DFT results

Compound  System  Method  Remark  Shift of the vacuum level from the unmodified surface (against the potential deep in the slab) [eV]
initially bare β-Si3N4(10-10), after adsorbing 3.0 HCl per nm²  1.32 nm² cell  RPBE//r2SCAN+rVV10  a rebuilt layer, which a real surface needn't reach  -0.37
AlN(10-10), with one F on each top Al and one H on each top N, after replacing 2.2 N per nm² by 3 F each  0.93 nm² cell  r2SCAN+rVV10  a rebuilt layer, which a real surface needn't reach  -0.10
initially clean α-Al2O3(0001) surface after adsorption of 0.7 HBr molecules per nm²  cell area 1.37 nm²  HSE06//r2SCAN+rVV10  -  0.71
initially clean w-ZnO(10-10) after exchanging 0.7 O per nm² for 2 F each  cell area 1.34 nm²  RPBE//r2SCAN+rVV10  -  0.23
InP(110) slab, initially bare, with H surface coverage of 5.4 atoms per square nanometre  cell area 1.47 nm²  RPBE//r2SCAN+rVV10  r2SCAN+rVV10 missed its lab check on level shifts  -0.27
H-terminated Ge(111) (one H per top Ge atom) with 0.8 H per nm² replaced by I  cell area 1.25 nm²  HSE06//r2SCAN+rVV10  r2SCAN+rVV10 missed its lab check on level shifts  0.28
initially clean α-MoO3(010) surface after adsorption of 3.1 HF molecules per nm²  cell area 1.29 nm²  r2SCAN+rVV10  the slab may be too thin  0.04
restructured bare (010) surface of β-Ga2O3 following adsorption of 5.1 molecules of HF per square nanometer  cell area 1.37 nm²  rev-vdW-DF2//r2SCAN+rVV10  a rebuilt layer, which a real surface needn't reach  -0.07